According to PBEsol, a neutral missing copper atom in IrCuB (Fdd2) (relative to the pure elements, supercell of 24 atoms) has a formation energy of 0.97 eV.
According to vdW-DF-cx, the (110) surface of CaLa$_2$Ni$_2$ (Cmmm) (12.1-Å-thick slab) has a density of states within about 0.2 eV of the Fermi level of 1.086 states/eV per atom.
According to N12, Pt substituting for Co in CoNi2Zn (I4/mmm) (1 in 8) has a density of states within about 0.4 eV of the Fermi level of 1.117 states/eV per atom, a spin polarisation near the Fermi level of -50.26 % and a largest spin moment on one atom of 1.355 μB.
At the r2SCAN level, SrB6 (Pm-3m) shows a lattice constant a of 4.190 Å. Experiment gives SrB6 (Pm-3m) a = 4.2 Å (CaB6 type (D21)).